Pb2Sn4S3Se3 (P3m1), neutral S vacancy (site 2 of 3), 36-atom cell, from the pure elements
functional: r²SCAN
remark: doubtful: it includes the strain energy of another functional's geometry
formation energy: 2.05 eV

ordered inverse spinel zinc orthotitanate
functional: DD-r²SCANH
calculated widest gap near the Fermi level: 4.579 eV
calculated gap between filled and empty levels: 4.579 eV
observed: Zn2TiO4 (cubic inverse spinel, Fd-3m): optical gap = 3.44 eV (direct Tauc plot, phase assigned within multiphase powder, diffuse reflectance Tauc plot)

RuIr3 (Pm-3m), (111) surface, 6.6 Å film
functional: HSE06
calculated band gap: 0.00 eV

Pb3SSeTe (C2/m), (100) surface, 6.5 Å film
functional: HSE06
surface energy: 0.44 J/m2

rhombohedral Mn₂Fe₂Ni₃ (R3m)
functional: MACE-MPA-0 (machine-learned potential)
bulk modulus: 142 GPa

IrCo2Ni (P4/mmm), Rh substituting for Co, 1 in 16
functional: r²SCAN+rVV10
density of states within about 0.4 eV of the Fermi level: 0.858 states/eV per atom
spin polarisation near the Fermi level: -37.10 %
net spin moment of the cell: 43.18 μB
largest spin moment on one atom: 2.115 μB

spinel cadmium indate
functional: HSE06
lattice constant a: 9.190 Å
density: 6.950 g/cm³
mean distance to the nearest neighbour: 2.185 Å
mean distance from In to its 6 nearest neighbours: 2.182 Å
observed: a = 9.167 Å (spinel), density = 6.92 g/cm³ (spinel, powder)

RuCu5 (Pm)
functional: LDA
density of states within about 0.4 eV of the Fermi level: 0.528 states/eV per atom